Relaxed structures from a DFT study of the aqueous equilibrium [Hf(C6H4O2)2(H2O)3] ⇌ [Hf(C6H4O2)2(OH)(H2O)2]⁻ + H⁺; ligand, in any protonation state: catecholate

They can include metastable forms and fragments. Learned potentials proposed many of the starting structures.

A dissolved species with 12 outer waters (12 C, 40 H, 1 Hf and 20 O atoms, singlet), relaxed in B3LYP-D4 in a continuum of water:
73
pbc="F F F"
Hf 0.871 0.094 0.075
O 0.213 -1.779 -0.721
C -0.258 -2.237 -1.89
C 0.502 -3.104 -2.697
C -0.007 -3.62 -3.893
C -1.295 -3.276 -4.313
C -2.061 -2.403 -3.532
C -1.554 -1.88 -2.341
O -2.346 -1.027 -1.611
H 1.506 -3.371 -2.364
H 0.609 -4.293 -4.495
H -1.704 -3.676 -5.244
H -3.066 -2.107 -3.842
O 1.838 1.94 -0.431
C 2.09 2.828 0.552
C 2.759 4.041 0.377
C 2.969 4.878 1.486
C 2.515 4.501 2.753
C 1.838 3.282 2.933
C 1.618 2.451 1.831
O 0.981 1.267 1.875
H 3.116 4.321 -0.617
H 3.495 5.827 1.353
H 2.686 5.153 3.613
H 1.48 2.978 3.92
O -1 0.788 -0.351
O 2.945 -0.715 0.536
O 0.313 -1.207 1.782
O 1.686 -0.013 -2.06
H 0.667 -1.119 2.699
H 2.35 0.689 -2.157
H 3.245 -0.473 1.458
H -1.218 1.675 -0.713
H -1.792 -0.356 -1.091
H 2.911 -1.707 0.507
H -0.156 -2.082 1.7
H 1.028 0.159 -2.795
O 0.074 0.751 -4.027
H 0.178 0.335 -4.896
H -0.905 0.841 -3.876
O -2.551 1.17 -3.44
H -2.714 0.415 -2.84
H -2.376 1.925 -2.836
O 2.287 -3.339 0.277
H 1.455 -2.925 -0.059
H 2.046 -3.72 1.135
O 3.644 -0.077 3.055
H 3.701 0.891 3.1
H 2.834 -0.3 3.568
O -0.747 0.99 3.867
H -0.851 1.84 4.319
H -0.107 1.162 3.115
O -2.687 0.499 1.836
H -2.12 0.63 2.626
H -2.077 0.655 1.076
O 0.896 3.163 -2.696
H 1.3 2.734 -1.901
H 0.725 2.418 -3.306
O -1.616 3.13 -1.688
H -1.944 3.971 -1.337
H -0.712 3.307 -2.06
O -1.111 -3.461 1.616
H -1.278 -3.844 2.49
H -1.957 -3.007 1.365
O -3.275 -1.994 0.852
H -3.047 -1.778 -0.079
H -3.109 -1.14 1.327
O 1.258 -0.816 4.316
H 1.166 -1.508 4.988
H 0.533 -0.168 4.478
O -5.893 -2.84 1.08
H -5.842 -3.789 1.265
H -4.952 -2.551 1

A dissolved species with 12 outer waters (12 C, 40 H, 1 Hf and 20 O atoms, singlet), relaxed in B3LYP-D4 in a continuum of water:
73
pbc="F F F"
Hf -0.152 0.155 0.093
O 1.465 0.807 -1.275
C 2.131 -0.185 -1.896
C 3.351 -0.021 -2.558
C 3.957 -1.125 -3.181
C 3.344 -2.38 -3.143
C 2.114 -2.549 -2.484
C 1.512 -1.455 -1.86
O 0.318 -1.5 -1.223
H 3.821 0.966 -2.582
H 4.913 -0.996 -3.694
H 3.818 -3.238 -3.627
H 1.623 -3.525 -2.453
O 1.612 -0.496 1.139
C 1.525 -1.637 1.848
C 2.608 -2.339 2.382
C 2.379 -3.522 3.106
C 1.079 -3.999 3.294
C -0.016 -3.299 2.758
C 0.207 -2.124 2.035
O -0.754 -1.385 1.462
H 3.623 -1.966 2.228
H 3.229 -4.071 3.52
H 0.908 -4.92 3.857
H -1.039 -3.661 2.892
O -1.717 1.114 1.5
O -1.145 1.66 -1.325
O -2.224 -0.618 -0.659
O 0.631 2.081 1.023
H -2.372 0.497 1.888
H -2.22 1.871 1.1
H -0.575 2.241 -1.882
H -1.859 2.224 -0.94
H -2.216 -0.674 -1.641
H -2.478 -1.538 -0.364
H 1.52 2.387 0.718
H 0.072 2.896 1.052
O -4.768 0.082 0.512
H -4.422 -0.317 1.337
H -3.988 0.028 -0.076
O -5.4 2.728 0.86
H -5.237 1.758 0.737
H -6.106 2.95 0.234
O 0.774 2.933 -2.742
H 1.208 2.137 -2.337
H 0.824 2.821 -3.702
O 1.426 4.912 -0.895
H 2.106 4.349 -0.472
H 1.151 4.362 -1.661
O -0.465 -4.009 -0.527
H -0.151 -3.102 -0.782
H -0.068 -4.16 0.347
O -1.562 -1.277 -3.251
H -1.285 -0.551 -3.83
H -0.798 -1.423 -2.646
O -2.996 -3.121 -0.05
H -3.168 -3.148 0.904
H -2.113 -3.555 -0.168
O 3.055 2.706 -0.102
H 2.631 2.048 -0.702
H 3.563 2.137 0.524
O 3.998 0.723 1.507
H 4.049 0.902 2.457
H 3.123 0.267 1.377
O -2.827 3.14 0.134
H -2.305 3.897 0.468
H -3.779 3.219 0.386
O -0.59 4.54 0.905
H 0.105 4.796 0.242
H -0.436 5.104 1.677
O -3.162 -1.079 2.53
H -2.267 -1.368 2.197
H -3.111 -1.103 3.496

A dissolved species with 12 outer waters (12 C, 40 H, 1 Hf and 20 O atoms, singlet), relaxed in B3LYP-D4 in a continuum of water:
73
pbc="F F F"
Hf -0.464 -0.343 0.605
O 1.406 0.276 -0.342
C 2.005 -0.596 -1.158
C 3.268 -0.414 -1.736
C 3.797 -1.413 -2.574
C 3.071 -2.577 -2.833
C 1.799 -2.763 -2.259
C 1.272 -1.778 -1.423
O 0.053 -1.836 -0.846
H 3.827 0.502 -1.53
H 4.784 -1.271 -3.022
H 3.486 -3.35 -3.484
H 1.219 -3.668 -2.457
O 1.011 -1.075 1.982
C 0.701 -2.112 2.784
C 1.561 -2.678 3.727
C 1.122 -3.768 4.499
C -0.166 -4.283 4.327
C -1.038 -3.712 3.383
C -0.606 -2.628 2.616
O -1.357 -1.989 1.7
H 2.565 -2.267 3.858
H 1.796 -4.212 5.236
H -0.502 -5.131 4.928
H -2.049 -4.103 3.242
O -2.202 0.648 1.777
O -1.083 1.178 -0.914
O -2.524 -0.999 -0.407
O 0.23 1.572 1.689
H -2.911 0.024 2.063
H -2.664 1.429 1.384
H -0.42 1.565 -1.538
H -1.993 1.323 -1.277
H -2.444 -1.141 -1.378
H -2.774 -1.859 -0.034
H 1.152 1.864 1.494
H -0.313 2.389 1.543
O -3.482 2.785 0.633
H -3.655 2.491 -0.294
H -4.326 3.098 0.991
O -3.58 1.66 -1.827
H -3.506 1.972 -2.77
H -4.096 0.84 -1.859
O 0.725 2.333 -2.591
H 0.863 3.09 -1.96
H 1.528 1.794 -2.507
O 4.749 1.256 2.141
H 4.663 1.389 3.097
H 4.395 0.343 1.975
O -3.191 2.334 -4.401
H -2.952 3.262 -4.546
H -2.339 1.828 -4.481
O -3.801 -1.413 2.617
H -2.966 -1.826 2.273
H -4.491 -1.675 1.989
O -1.615 -1.415 -2.949
H -0.927 -1.695 -2.294
H -1.834 -2.209 -3.46
O 2.662 2.348 0.687
H 3.441 2.058 1.216
H 2.354 1.541 0.189
O -1.059 3.902 1.117
H -1.987 3.628 0.92
H -1.121 4.561 1.826
O 3.683 -1.17 1.502
H 3.766 -1.187 0.534
H 2.704 -1.096 1.661
O -0.901 0.867 -4.413
H -0.334 1.398 -3.818
H -1.121 0.056 -3.899
O 1.095 4.205 -0.663
H 0.286 4.163 -0.106
H 1.756 3.687 -0.153

A dissolved species (12 C, 13 H, 1 Hf and 7 O atoms, charge -1, singlet), relaxed in B3LYP-D4 in a continuum of water:
33
pbc="F F F"
Hf -0.67 -1.777 -0.342
O 0.026 -1.315 1.52
C 0.317 -0.446 2.494
C 0.457 -0.891 3.821
C 0.734 -0.002 4.864
C 0.88 1.362 4.596
C 0.756 1.822 3.281
C 0.485 0.94 2.231
O 0.336 1.459 0.97
H 0.33 -1.959 4.017
H 0.832 -0.38 5.885
H 1.093 2.069 5.402
H 0.871 2.884 3.046
O 0.71 -0.227 -0.987
C 0.556 0.213 -2.254
C 1.281 1.263 -2.821
C 1.041 1.634 -4.156
C 0.082 0.956 -4.914
C -0.653 -0.1 -4.349
C -0.424 -0.474 -3.022
O -1.078 -1.465 -2.385
H 2.03 1.784 -2.218
H 1.61 2.456 -4.598
H -0.101 1.246 -5.952
H -1.408 -0.634 -4.933
O -2.449 -2.693 0.039
O 0.442 -3.444 -0.607
O -2.008 0.172 -0.017
H 0.853 -3.936 0.117
H -1.453 0.881 0.37
H -3.314 -2.263 0.062
H 0.59 0.808 0.247
H -2.754 0.055 0.593

A dissolved species (12 C, 13 H, 1 Hf and 7 O atoms, charge -1, singlet), relaxed in B3LYP-D4 in a continuum of water:
33
pbc="F F F"
Hf -0.468 0.333 -0.41
O -0.034 -1.743 -0.122
C -1.051 -2.578 0.145
C -0.918 -3.956 0.344
C -2.056 -4.734 0.623
C -3.317 -4.136 0.705
C -3.459 -2.75 0.507
C -2.333 -1.97 0.226
O -2.35 -0.644 0.02
H 0.073 -4.414 0.278
H -1.949 -5.811 0.777
H -4.2 -4.743 0.923
H -4.441 -2.272 0.568
O 0.317 2.342 -0.273
C 1.645 2.501 -0.384
C 2.308 3.732 -0.356
C 3.708 3.774 -0.488
C 4.437 2.593 -0.646
C 3.778 1.35 -0.671
C 2.387 1.299 -0.541
O 1.66 0.171 -0.545
H 1.728 4.651 -0.233
H 4.223 4.739 -0.468
H 5.525 2.629 -0.75
H 4.34 0.419 -0.793
O -2.19 1.887 -0.192
O -0.302 0.505 1.913
O -0.794 0.307 -2.41
H -0.223 0.802 -3.014
H -2.947 1.558 0.319
H -0.219 1.391 2.301
H -1.917 2.733 0.197
H -0.961 0.035 2.45

A dissolved species (12 C, 11 H, 1 Hf and 6 O atoms, charge -1, singlet), relaxed in B3LYP-D4 in a continuum of water:
30
pbc="F F F"
Hf 0.505 -1.207 -0.578
O -1.169 -1.989 0.461
C -2.352 -1.388 0.23
C -3.561 -1.746 0.831
C -4.736 -1.044 0.507
C -4.7 0.008 -0.411
C -3.487 0.376 -1.022
C -2.318 -0.317 -0.706
O -1.103 -0.048 -1.23
H -3.579 -2.571 1.549
H -5.68 -1.327 0.98
H -5.615 0.552 -0.66
H -3.447 1.198 -1.742
O 1.847 0.189 -1.429
C 2.367 1.12 -0.606
C 3.206 2.161 -1.011
C 3.7 3.07 -0.058
C 3.356 2.936 1.29
C 2.511 1.891 1.706
C 2.013 0.985 0.767
O 1.191 -0.042 1.053
H 3.47 2.256 -2.068
H 4.356 3.884 -0.379
H 3.742 3.644 2.028
H 2.235 1.778 2.758
O 1.672 -2.792 0.569
O 0.746 -2.448 -2.158
H 1.765 -2.694 1.532
H 1.5 -3.732 0.399
H 1.566 -2.7 -2.602

A dissolved species (12 C, 15 H, 1 Hf and 8 O atoms, charge -1, singlet), relaxed in B3LYP-D4 in a continuum of water:
36
pbc="F F F"
Hf 0.902 0.139 -1.755
O 1.542 -1.573 -0.628
C 0.597 -2.342 -0.066
C 0.842 -3.456 0.742
C -0.24 -4.177 1.28
C -1.554 -3.784 1.011
C -1.808 -2.665 0.198
C -0.739 -1.945 -0.341
O -0.862 -0.862 -1.128
H 1.874 -3.754 0.948
H -0.046 -5.048 1.912
H -2.392 -4.346 1.432
H -2.832 -2.348 -0.019
O -1.358 2.968 -0.663
C -1.117 2.507 0.601
C -1.993 2.865 1.631
C -1.768 2.441 2.947
C -0.657 1.644 3.234
C 0.228 1.285 2.211
C 0.028 1.714 0.886
O 0.894 1.4 -0.083
H -2.861 3.482 1.383
H -2.465 2.731 3.737
H -0.472 1.299 4.255
H 1.105 0.668 2.421
O 1.868 2.026 -2.861
O -0.629 1.325 -2.613
O 3.235 0.216 -1.41
O 1.294 -0.871 -3.506
H 1.113 2.574 -3.133
H 1.266 -0.448 -4.375
H 3.408 -0.506 -0.78
H -1.467 0.857 -2.733
H -0.997 2.35 -1.37
H 3.601 1.018 -1.002
H 2.459 2.614 -2.364

A dissolved species (12 C, 13 H, 1 Hf and 7 O atoms, charge -1, singlet), relaxed in B3LYP-D4 in a continuum of water:
33
pbc="F F F"
Hf -0.451 0.314 -0.459
O -0.027 -1.755 -0.109
C -1.051 -2.582 0.157
C -0.925 -3.952 0.403
C -2.071 -4.722 0.674
C -3.333 -4.122 0.701
C -3.469 -2.744 0.455
C -2.335 -1.972 0.182
O -2.345 -0.653 -0.065
H 0.067 -4.411 0.381
H -1.968 -5.794 0.866
H -4.222 -4.723 0.913
H -4.452 -2.265 0.473
O 0.322 2.33 -0.359
C 1.653 2.492 -0.394
C 2.311 3.725 -0.373
C 3.716 3.769 -0.418
C 4.456 2.585 -0.481
C 3.803 1.34 -0.5
C 2.406 1.287 -0.457
O 1.682 0.156 -0.465
H 1.722 4.646 -0.323
H 4.227 4.736 -0.402
H 5.549 2.622 -0.516
H 4.373 0.407 -0.548
O -2.183 1.872 -0.376
O -0.394 0.557 1.863
O -0.682 0.222 -2.47
H -0.118 0.735 -3.064
H -2.961 1.564 0.116
H -0.268 1.45 2.224
H -1.921 2.731 -0.007
H -1.11 0.154 2.38

A dissolved species (12 C, 11 H, 1 Hf and 6 O atoms, charge -1, singlet), relaxed in B3LYP-D4 in a continuum of water:
30
pbc="F F F"
Hf -0.669 -0.665 -1.046
O 0.496 -1.601 0.408
C -0.104 -1.921 1.575
C 0.539 -2.529 2.655
C -0.188 -2.815 3.825
C -1.545 -2.493 3.909
C -2.199 -1.882 2.825
C -1.487 -1.594 1.658
O -2.01 -1.019 0.558
H 1.601 -2.775 2.578
H 0.317 -3.291 4.67
H -2.106 -2.717 4.82
H -3.261 -1.627 2.88
O 1.061 -0.039 -2.085
C 1.468 1.231 -1.893
C 2.614 1.793 -2.461
C 2.935 3.137 -2.2
C 2.113 3.911 -1.376
C 0.959 3.353 -0.799
C 0.633 2.018 -1.05
O -0.44 1.382 -0.544
H 3.249 1.178 -3.105
H 3.832 3.574 -2.647
H 2.365 4.956 -1.176
H 0.31 3.95 -0.152
O -2.488 0.214 -2.104
O -0.941 -2.21 -2.326
H -3.231 -0.363 -2.346
H -2.873 1.037 -1.759
H -0.952 -2.196 -3.292
